Calculated properties

an O vacancy with 2 N in place of 2 O beside it near the interface of orthorhombic HfO2(100) on amorphous SiO2, 0.7 Å into the orthorhombic HfO2 from interface 1 / HSE06 hybrid DFT (remark: one site in one model; a lower state of another sort isn't counted; involves a charge at which two N have bonded as N2 or its anion; the defect moves or rebonds away from this site; includes a wider rearrangement of the stack; not checked against measurements) / passivation reaction energy (negative if exothermic) exchanging atoms with N2 molecules and O2 molecules (Fermi level at mid-gap of orthorhombic HfO2): 6.56 eV
O vacancy whose neighbors include 2 N in place of 2 O, near the interface of a-La₂O₃ on a-SiO₂, depth in a-La₂O₃ = 0.5 Å, relative to interface 1 / HISS (remark: one site in one model; not checked against measurements) / E_pass (N₂ and O₂ molecular references, < 0 if exothermic) at E_F = E_midgap of amorphous La₂O₃: 6.49 eV